Computed values

compound & space group & system & method & volume [Å³ per atom] \\
\hline
PTeS$_2$ & P1 & - & GGA-PBEsol & 29.1 \\
VCrGaC (vanadium chromium gallium carbide) & P$\bar{3}$m1 & - & GGA-PBEsol & 11.2 \\
Co$_2$PtNi$_3$ intermetallic & Amm2 & - & SevenNet-0 (machine-learned potential) & 11.7 \\
Y8ON & P-1 & 2 + 2 superlattice & r²SCAN & 29.5 \\
ZrHf$_2$Se (zirconium hafnium selenide) & Cmcm & - & GGA-PBEsol & 19.7 \\
YScTi$_4$Co$_2$ intermetallic & Pm & 1 + 1 superlattice & r²SCAN & 17.8 \\
Ru$_2$CaSiGe & I4mm & - & GGA-PBEsol & 17.1 \\
Mn$_2$FeCo intermetallic & C2/m & 2 + 2 superlattice & MEAM (force field) & 11.9 \\